Compound & Case & Method & Remark & Diagonal component of the surface stress tensor along the 3.77 Å cell edge (tension positive) [N/m] & Tension-positive surface stress at right angles to the cell's 3.77 Å side [N/m] & Magnitude of the surface shear stress along the 3.77 Å cell edge [N/m] \\
\hline
4-cation-layer unsupported (100) slab of anatase TiO$_{2}$ (space group I41/amd) & bare & r²SCAN+rVV10 & not checked against measurements & 1.66 & 0.15 & 0.00 \\